First-principles data

Mg5ZnS2Te4 [P3m1], +2.4% biaxial strain in the (0001) plane / HSEsol / V/N 29 Å^3/atom
NaCu2PSe4 [I-42m] / r2SCAN / V/N 22 Å^3/atom
CsAcSeS [P2/m] / PBEsol / V/N 36 Å^3/atom
SnCu<sub>2</sub>SiAs<sub>4</sub> [I-42m, #121] / r2SCAN / V/N 22 Å^3/atom
InMg<sub>2</sub>NaS<sub>4</sub> [I-42m, #121] / r2SCAN / V/N 25 Å^3/atom
Ru<sub>5</sub>Ta [P-62m, #189] / LAK / V/N 15 Å^3/atom
Ca3BiBrCl2 [P4/mmm] / vdW-DF2 / V/N 33 Å^3/atom
CoSi [Pnma, #62] / optB88-vdW / V/N 12 Å^3/atom